crystal; symmetry; case; functional; remark; result
RhNi6Ag; No. 123; -; PET-OMat-S (machine-learned potential); -; incompressibility 183 GPa
V3S2Te4; No. 156; spins antiparallel between neighbouring (11-20) planes; LDA; doubtful: it includes the strain energy of another functional's geometry; relative energy vs. FM start 3.91 meV per V atom
CsLaSn2O6; P4/mmm; -; rSCAN; doubtful: it includes the strain energy of another functional's geometry; formation energy from the elements -2.33 eV/atom
Ba6NiAu; P-31c; -; PET-OMat-S (machine-learned potential); without LO-TO splitting; highest phonon wavenumber at q = 0 (without LO–TO splitting) 106 cm^-1
Sc3C2Ge; P63/mmc; -1.5% biaxial strain in the (11-20) plane; MACE-MPA-0 (machine-learned potential); -; V/N 15.1 Å³ per atom
Pt2Si3; P63/mmc; at 12 GPa; LDA; -; mean density of states in a window of roughly ±0.2 eV centred on E_F 0.256 states/eV per atom
Zr3TaGa2C2; No. 164; -; PET-OMat-S (machine-learned potential); -; V/N 16.4 Å³ per atom
InRuGa; Cmcm; -; PBEsol; -; mean density of states in a window of roughly ±0.2 eV centred on E_F 0.383 states/eV per atom
MgTaOs2; P4/mmm; -; SevenNet-0 (machine-learned potential); "doubtful: it relaxed to a cell whose proportions differ from the given one's by over 8%; without LO-TO splitting"; highest phonon wavenumber at q = 0 (without LO–TO splitting) 260 cm^-1
Au2SnSb; No. 187; -; HSE06; doubtful: it includes the strain energy of another functional's geometry; formation energy from the elements -0.08 eV/atom
Ir3Pt2Al5; No. 123; -; HSE06; -; mean density of states in a window of roughly ±0.2 eV centred on E_F 0.173 states/eV per atom
CeNiSi; No. 109; -; HISS; -; calculated E_gap 0.00 eV